First-principles data

1. the second intermediate in the aqueous cleavage of the Si-O bond of SiF3-OSi(OSiH3)3 (a cluster model of SiO2) by HF with H3O⁺, 3 further explicit waters, etchant at 1 mol/L, its parts already together, associative path; at this point: adduct: ωB97M-V/SMD//B3LYP-D4 Wiberg bond index (WBI) for the Si-O bond to the departing group 0.51, intrinsic atomic orbital (IAO) charge on the Si center 1.99 e, leaving O atom charge (IAO) -0.97 e
2. the first transition state in the aqueous cleavage of the Si-O bond of Si(OSiH3)F2-OSiH3 (a cluster model of SiO2) by water (helped by H2PO4⁻), 3 further explicit waters, etchant at 1 mol/L, associative path; at this point: Si-O forms: ωB97M-V/SMD//B3LYP-D4 Wiberg bond index (WBI) for the Si-O bond to the departing group 0.71, intrinsic atomic orbital (IAO) charge on the Si center 2.02 e, leaving O atom charge (IAO) -1.00 e, Si-O Wiberg bond order (forming bond) 0.19
3. 3rd TS of Si-O scission in SiO2 wet etching (etchant H3PO4, water solvent, cluster model SiF3-OSiH3), 3 further explicit waters, etchant at 1 mol/L, associative path; at this point: H transfer: ωB97M-V/SMD//B3LYP-D4 Wiberg bond index (WBI) for the Si-O bond to the departing group 0.47, intrinsic atomic orbital (IAO) charge on the Si center 1.96 e, leaving O atom charge (IAO) -0.90 e
4. intermediate 2 of the Si(OH)F2-OSi(OH)3 + HF2⁻ reaction in water (Si–O scission, cluster model of SiO2), 3 further explicit waters, etchant at 1 mol/L, associative path; at this point: adduct: ωB97M-V/SMD//B3LYP-D4 Wiberg bond index (WBI) for the Si-O bond to the departing group 0.54, intrinsic atomic orbital (IAO) charge on the Si center 1.95 e, leaving O atom charge (IAO) -1.05 e